Crystal & Space group & Theory & Magnetic moment [μB/atom] \\
\hline
cubic Y$_{2}$O$_{3}$ & Ia-3 & r²SCAN+U+rVV10 & 0.0 \\